Computed values

1. Sn2AuPd(10-10) (P-3m1, #164), 10.8-Å-thick slab: PBEsol (remark: doubtful) density of states within about 0.2 eV of the Fermi level 0.509 states/eV per atom
2. ReMoNbS6 (Cm, #8): LDA electron effective mass 0.86 m_e
3. α-MoB2 (P6/mmm): LDA density of states within about 0.4 eV of the Fermi level 0.505 states/eV per atom
4. Mg3HgS2Se2(11-20) (P3m1, #156), 6.2-Å-thick slab: r2SCAN surface energy 0.49 J/m2